crystal, symmetry, system, method, remark, result
D019 WIr3, P63/mmc, "Pt substituting for W, 1 in 6", PBEsol, -, substitution energy 2.0 eV
(10-10)-oriented CuFe2Rh3 surface, No. 164, slab thickness = 3.6 Å, PBEsol+DMFT, -, calculated VBM–CBM gap 0.0 eV
InPd, No. 12, "neutral vacancy on the In sublattice (VIn) (next to 5 In and 6 Pd), 30-atom host supercell", r²SCAN, -, density of states N(E) averaged over approximately EF ± 0.4 eV 0.379 states/eV per atom
TbRu4P12, Im-3, -, rMS-RPBEl, -, density of states N(E) averaged over approximately EF ± 0.4 eV 0.373 states/eV per atom; degree of spin polarisation around EF -58.21 %; highest spin moment of any atom 5.711 Bohr magnetons
CaNRh, No. 131, -, r²SCAN+SOC, -, density of states N(E) averaged over approximately EF ± 0.4 eV 0.395 states/eV per atom
Cu2Mg2Sn2Sr, No. 166, "substitutional In impurity at the Mg site (InMg), 1 of 8 replaced", SG4, doubtful: it includes the strain energy of another functional's geometry, substitution energy 0.5 eV
Al4Co3Pt, No. 229, -, PBEsol, -, magnetization M 0.2 μB per atom
AuMg3Pt2, No. 123, -, PBEsol, -, density of states N(E) averaged over approximately EF ± 0.4 eV 0.257 states/eV per atom
SrTi4O8, R-3m, "Hf substituting for Ti (site 1 of 2), 1 in 8", HSE06, -, density of states N(E) averaged over approximately EF ± 0.4 eV 0.308 states/eV per atom
AgIr2Zn9, No. 123, "substitutional Ni impurity at the Zn site (NiZn) (site 1 of 4), 1 of 36 replaced", PBEsol, -, density of states N(E) averaged over approximately EF ± 0.4 eV 0.308 states/eV per atom
RhNiZn2, Fm-3m, -, vdW-DF3-opt2, -, atomic volume 12 Å³ per atom
Ge5Si6Sn5, No. 156, "neutral vacancy on the Ge sublattice (VGe) (site 3 of 5), pure-element reservoirs, 48-atom supercell", PBEsol, doubtful, formation enthalpy -0.5 eV
Fe3PtNi3, I4mm, "(100) surface, 5.1 Å film", HSE06, "doubtful: the cells may differ in a second way, such as a distortion that only some of them made, so their differences needn't come from the stated change", magnetization M 1.8 μB per atom
HgMg3Se3Te, No. 160, -, r²SCAN, -, atomic volume 29 Å³ per atom
F6InLa, No. 225, "substitutional O impurity at the F site (OF), 1 of 24 replaced", WC, -, calculated largest gap near EF 4.529 eV; calculated energy gap between occupied and unoccupied states 0.000 eV
(101)-oriented CoTi3Zn2 surface, No. 123, slab thickness = 11.5 Å, MACE-MPA-0 (machine-learned potential), -, surface energy 1.7 J m⁻²
Ge5Si4Sn, No. 160, "neutral vacancy on the Ge sublattice (VGe) (site 2 of 5), 30-atom host supercell", optB88-vdW, -, density of states N(E) averaged over approximately EF ± 0.4 eV 0.200 states/eV per atom
TiWRu3Ni3, P-4m2, -, PBEsol, -, density of states N(E) averaged over approximately EF ± 0.4 eV 0.844 states/eV per atom
Cd2SnO4, Pbam, "neutral Sn interstitial, 28-atom cell, from the pure elements", optB88-vdW, doubtful: it includes the strain energy of another functional's geometry, formation enthalpy 6.5 eV
GeMnTe3, No. 148, -, r²SCAN+rVV10, -, a-axis lattice constant 6.923 Å; lattice parameter c 20.54 Å; volumetric mass density 5.963 g/cm3; mean NN distance 2.599 Å; mean interlayer d-spacing 6.848 Å
(100)-oriented Ga3NP2 surface, No. 119, slab thickness = 7.3 Å, PBEsol+D3(BJ), -, surface energy 1.2 J m⁻²
C14 Laves phase CaCd2, -, "substitutional Na impurity at the Ca site (NaCa), 1 of 12 replaced", r²SCAN, -, a-axis lattice constant 5.990 Å; lattice parameter c 9.594 Å; average bond length at the dopant site (16 nearest neighbors) 3.519 Å; relative change in volume per atom -0.178 %
(100)-oriented SiTi2Zn5 surface, No. 55, slab thickness = 10.9 Å, rev-vdW-DF2, doubtful: it includes the strain energy of another functional's geometry, surface energy 2.0 J m⁻²
Ti6InBi, Pm-3, -, PBEsol, -, density of states N(E) averaged over approximately EF ± 0.4 eV 1.481 states/eV per atom
Mg4STe3, No. 25, "neutral Te on the S site (TeS), pure-element reservoirs, 32-atom supercell", r²SCAN, -, formation enthalpy 1.1 eV
ClFO6P2Te, No. 143, -, rev-vdW-DF2, -, electron band mass 1.13 mₑ
AlBaFO4Sr2, No. 140, -, r²SCAN, -, a-axis lattice constant 6.901 Å; lattice parameter c 11.21 Å
In2NNi6, No. 225, "substitutional Sn impurity at the In site (SnIn), 1 of 8 replaced", SOGGA, -, substitution energy -0.2 eV
OSSe3TeZr3, No. 8, -, MACE-MPA-0 (machine-learned potential), doubtful: it includes the strain energy of another functional's geometry, formation energy -1.6 eV/atom
RbScTe2, No. 194, -, HSE06, -, formation energy -1.4 eV/atom
(10-10)-oriented GeNbTi surface, No. 189, slab thickness = 5.9 Å, HSE06, -, calculated VBM–CBM gap 0.0 eV
SSc2, No. 194, -, HSEsol, -, density of states N(E) averaged over approximately EF ± 0.2 eV 1.229 states/eV per atom